Computed values

Within ωB97M-V//PBE0-D3(BJ), the gas-phase reaction CoCl2(PH3) → CoCl2 + PH3 (remark: this method missed its lab check) is found to have a Gibbs energy change on reaction at 500 K and 1 bar of -2 kJ mol⁻¹ and a Gibbs energy change on reaction at 700 K and 1 bar of -27 kJ mol⁻¹.

the gas-phase reaction SiF3(NEt2) → SiF3(NHEt) + C2H4 was studied in ωB97M-V//PBE0-D3(BJ) (remark: not checked against measurements), where its Gibbs energy change on reaction at 500 K and 1 bar equals -14 kJ mol⁻¹.

the gas-phase reaction HfCl3(NHEt) → HfCl3(NH2) + C2H4 was studied in ωB97M-V//PBE0-D3(BJ) (remark: not checked against measurements), where its Gibbs energy change on reaction at 500 K and 1 bar equals -11 kJ mol⁻¹.